Calculated properties

We ran RPBE on La at the Σ3 (112)[1-10] symmetric tilt grain boundary in bcc Mo (one solute atom per 0.73 nm²) (remark: the same calculation in r2SCAN missed its lab check) and found that its E_seg at the most favorable segregation site, relative to a substitutional site in bulk Mo (negative if bound) is -0.46 eV.